{"formula": "Cu2RuMgY4", "sg": "R-3m, No. 166", "case": "99Ru Mössbauer resonance", "xc": "DFT (r2SCAN)", "δIS (Ru, rel. to Ru metal) [mm/s]": 0.21, "Ru quadrupole coupling constant [mm/s]": 0.36, "zz component of the Ru electric-field-gradient tensor in its principal axis system [×10²¹ V/m²]": 4.63, "ηQ(Ru)": 0.00}
{"formula": "Ir5RuLa8", "sg": "I-4, No. 82", "case": "99Ru Mössbauer resonance", "xc": "DFT (r2SCAN)", "δIS (Ru, rel. to Ru metal) [mm/s]": 0.15, "Ru quadrupole coupling constant [mm/s]": -0.70, "zz component of the Ru electric-field-gradient tensor in its principal axis system [×10²¹ V/m²]": -9.09, "ηQ(Ru)": 0.00}
{"formula": "Sn2Ru2BaB", "sg": "P4/mmm, No. 123", "case": "99Ru Mössbauer resonance", "xc": "DFT (r2SCAN)", "δIS (Ru, rel. to Ru metal) [mm/s]": -0.49, "Ru quadrupole coupling constant [mm/s]": 0.31, "zz component of the Ru electric-field-gradient tensor in its principal axis system [×10²¹ V/m²]": 3.96, "ηQ(Ru)": 0.86}
{"formula": "RuBiBa2O6", "sg": "P63/mmc, No. 194", "case": "99Ru Mössbauer resonance", "xc": "DFT (r2SCAN)", "δIS (Ru, rel. to Ru metal) [mm/s]": 0.06, "Ru quadrupole coupling constant [mm/s]": 0.07, "zz component of the Ru electric-field-gradient tensor in its principal axis system [×10²¹ V/m²]": 0.90, "ηQ(Ru)": 0.10}
{"formula": "Ga3RuLa", "sg": "Pm-3m, No. 221", "case": "99Ru Mössbauer resonance", "xc": "DFT (r2SCAN)", "δIS (Ru, rel. to Ru metal) [mm/s]": -0.46, "Ru quadrupole coupling constant [mm/s]": 0.18, "zz component of the Ru electric-field-gradient tensor in its principal axis system [×10²¹ V/m²]": 2.38, "ηQ(Ru)": 0.00}
{"formula": "Nb12RuSn3", "sg": "Pmmm", "case": "99Ru Mössbauer spectrum", "xc": "DFT (r2SCAN)", "δIS (Ru, rel. to Ru metal) [mm/s]": 0.14, "Ru quadrupole coupling constant [mm/s]": -0.09, "zz component of the Ru electric-field-gradient tensor in its principal axis system [×10²¹ V/m²]": -1.13, "ηQ(Ru)": 0.09}
{"formula": "Ga2Ru2La", "sg": "I4/mmm, No. 139", "case": "99Ru Mössbauer resonance", "xc": "DFT (r2SCAN)", "δIS (Ru, rel. to Ru metal) [mm/s]": 0.05, "Ru quadrupole coupling constant [mm/s]": 0.71, "zz component of the Ru electric-field-gradient tensor in its principal axis system [×10²¹ V/m²]": 9.17, "ηQ(Ru)": 0.00}
{"formula": "InRuO4", "sg": "P21/c", "case": "99Ru Mössbauer spectrum", "xc": "DFT (r2SCAN)", "δIS (Ru, rel. to Ru metal) [mm/s]": 0.04, "Ru quadrupole coupling constant [mm/s]": -0.57, "zz component of the Ru electric-field-gradient tensor in its principal axis system [×10²¹ V/m²]": -7.31, "ηQ(Ru)": 0.33}
{"formula": "RuC3O3Br2", "sg": "C2/m, No. 12", "case": "99Ru Mössbauer resonance", "xc": "r2SCAN+rVV10", "δIS (Ru, rel. to Ru metal) [mm/s]": -0.11, "Ru quadrupole coupling constant [mm/s]": -0.37, "zz component of the Ru electric-field-gradient tensor in its principal axis system [×10²¹ V/m²]": -4.77, "ηQ(Ru)": 0.05}
{"formula": "ZnRuNiMn", "sg": "P4mm, No. 99", "case": "99Ru Mössbauer resonance", "xc": "DFT (r2SCAN)", "δIS (Ru, rel. to Ru metal) [mm/s]": -0.25, "Ru quadrupole coupling constant [mm/s]": -0.19, "zz component of the Ru electric-field-gradient tensor in its principal axis system [×10²¹ V/m²]": -2.39, "ηQ(Ru)": 0.00}
{"formula": "Bi2RuO6", "sg": "P42/mnm", "case": "99Ru Mössbauer spectrum", "xc": "DFT (r2SCAN)", "δIS (Ru, rel. to Ru metal) [mm/s]": -0.01}
{"formula": "RuFeTaZr", "sg": "P4mm, No. 99", "case": "99Ru Mössbauer resonance", "xc": "DFT (r2SCAN)", "δIS (Ru, rel. to Ru metal) [mm/s]": 0.02, "Ru quadrupole coupling constant [mm/s]": 0.05, "zz component of the Ru electric-field-gradient tensor in its principal axis system [×10²¹ V/m²]": 0.62, "ηQ(Ru)": 0.00}
{"formula": "Ru2MnTa", "sg": "Fm-3m, No. 225", "case": "99Ru Mössbauer resonance", "xc": "DFT (r2SCAN)", "δIS (Ru, rel. to Ru metal) [mm/s]": -0.12, "Ru quadrupole coupling constant [mm/s]": 0.11, "zz component of the Ru electric-field-gradient tensor in its principal axis system [×10²¹ V/m²]": 1.44, "ηQ(Ru)": 0.00}
{"formula": "RuRhS4", "sg": "P21/c, No. 14", "case": "99Ru Mössbauer resonance", "xc": "DFT (r2SCAN)", "δIS (Ru, rel. to Ru metal) [mm/s]": -0.45, "Ru quadrupole coupling constant [mm/s]": -0.30, "zz component of the Ru electric-field-gradient tensor in its principal axis system [×10²¹ V/m²]": -3.91, "ηQ(Ru)": 0.24}
{"formula": "Ru4ZrY", "sg": "F-43m, No. 216", "case": "99Ru Mössbauer resonance", "xc": "DFT (r2SCAN)", "δIS (Ru, rel. to Ru metal) [mm/s]": 0.16, "Ru quadrupole coupling constant [mm/s]": -0.23, "zz component of the Ru electric-field-gradient tensor in its principal axis system [×10²¹ V/m²]": -2.91, "ηQ(Ru)": 0.00}
{"formula": "RuV2Ta", "sg": "F-43m, No. 216", "case": "99Ru Mössbauer resonance", "xc": "DFT (r2SCAN)", "δIS (Ru, rel. to Ru metal) [mm/s]": 0.19, "Ru quadrupole coupling constant [mm/s]": 0.00}